{"formula": "Co substituting for Ru at the Σ3 (112)[1-10] symmetric tilt grain boundary in CsCl-type RuAl", "case": "one solute atom per 0.87 nm²", "xc": "r2SCAN meta-GGA", "remark": "not checked against measurements; the host has moments that may be an artifact", "minimum segregation energy over all sites, relative to a substitutional site in bulk RuAl (negative if bound) [eV]": -0.13}